[evGW0@r²SCAN] Ga3Al2BP6 (space group P3m1): computed minimum direct band gap = 1.692 eV